DFT results

Compound, Space group, Case, Theory, Remark, Result
Sr3Te2Se (10-12) surface, P-3m1, "top layer Sr3Te2Se, then Sr3Te2Se", r²SCAN+rVV10, -, "shift of the outer Te atoms toward the vacuum, relative to the slab midplane 0.12 Å; shift of the outer Se atoms toward the vacuum, relative to the slab midplane -0.10 Å"
AgInW2O8 (010) surface, P2/c, "top layer 4 O, then AgIn", r2SCAN meta-GGA, -, "shift of the outer O atoms toward the vacuum, relative to the slab midplane 0.01 Å"
CeRhSi3 (101) surface, I4mm, "top layer a half layer of Ce, then Si", r2SCAN meta-GGA, -, avg. surface energy γs 1.45 J/m2; half the trace of the mean surface stress tensor (tensile positive) 1.6 N/m
Cu2CdGeSe2S2, C2, "Mg incorporated on the Cu sublattice (MgCu), at the allowed chemical potentials that minimize its formation energy", r²SCAN with HSE06 band edges, -, formation energy (EF = Eg/2) 0.57 eV
LiY(BH4)4, P-42m, -, r²SCAN+rVV10, -, mean atomic volume 9 Å³ per atom
w-BAs (10-10) surface, -, "top layer BAs, then BAs", r2SCAN meta-GGA, -, γ_surf 1.2 J/m2
Tl2Cu(SeO4)2·6H2O (010) surface, P21/c, "top layer O, then H", r2SCAN meta-GGA, -, γ_surf 0.2 J/m2
TeSe5, C2, "Se vacancy (VSe), multiplicity 4, Wyckoff letter c, fractional position 0.11, 0.61, 0.34", r²SCAN+rVV10 with HSE06 band edges, further charges may be stable, emission FWHM at 300 K for hole capture in charge state -2 0.28 eV